First-principles data

Formula & Symmetry & Method & Result \\
\hline
hexagonal NbNaSeS & No. 186 & HSE & calculated bandgap energy 1.05 eV \\
monoclinic GaZn2LiO4 & No. 7 & r²SCAN & heat of formation -1.93 eV per atom \\
HKMG stack (TaC gate, 1.8 nm HfO2 HK, 0.7 nm SiO2 IL, O plane containing 3 N) & - & GGA-PBE & W_sep 6.47 J/m² \\
trigonal Be2CaP2 & No. 164 & r2SCAN+rVV10 & ρ 2.51 g cm⁻³; cohesive energy 4.28 eV per atom \\